compound & symmetry & theory & remark & calculated bandgap [eV] \\
\hline
Ba2NdIrO6 & Fm-3m & HSE & 4f levels left out & 0.82 \\
IrVGe & #216 & HSE & - & 1.26 \\